{"compound": "CsRbKCrF₆", "space_group": "F4̄3m", "method": "hybrid DFT (HSE06)", "remark": "doubtful: it includes the strain energy of another functional's geometry", "mixing energy relative to Cs₂KCrF₆ and Rb₂KCrF₆ in the Fm3̄m structure [meV per atom]": 1.731}